We ran PBEsol+DMFT on CoRu3 (P4/mmm) and found that its largest lasting moment of a d shell in the paramagnet is 0.411 μB, its largest instantaneous moment of a d shell is 1.591 μB and its mass enhancement of the quasiparticles is 1.411.